Calculated properties

A Ga atom (bonded to 4 O; to 5 O without the defect; 2.43 Å from the defect) at an O vacancy (charge +2; the missing O was bonded to 2 Ga and 2 Zn; nearest metals Zn at 2.1 Å, Ga at 2.3 Å, Ga at 2.4 Å, Zn at 2.4 Å and Ga at 2.9 Å) in a-InGaZnO4 at a low density of 5.53 g/cm³ was studied in r2SCAN (remark: not checked against measurements; a learned potential made the glass; without the cell's charged background, about 0.2 eV higher per unit of positive charge; with the core hole its sign may differ), where its initial-state Ga 1s binding-energy shift (relative to its element's mean in the defect-free film) equals 0.51 eV and its initial-state Ga 1s binding-energy shift (relative to the same atom without the defect) equals 0.53 eV.